First-principles data

PBEsol at r²SCAN's lattice predicts that a complex of N incorporated on the O sublattice and the H interstitial (N_{O}–H_{i}) in o-HfO2 (Pca21) (charge +2, at a 3-fold site of O, C1 symmetry, local vibrational mode: the highest of 4, mainly a stretch of N-H) has an ω_harm of 3272 cm^-1. DFT (PBEsol) gives the band of the rock of CH3 bonded to O (6 modes per cell) at the reacting site before the step O-Hf(OMe)3* + H2S → O-Hf(OMe)2(SH)* + MeOH (earlier: Hf(OMe)4 monomer binds at O-H and loses OMe as MeOH) on OH-terminated α-cristobalite SiO2(101) with 4.9 single Si-OH groups per nm² (computational cell 1.6 nm² in area) (remark: not checked against measurements) an IR intensity per cell with the field normal to the surface of 3.8 km/mol.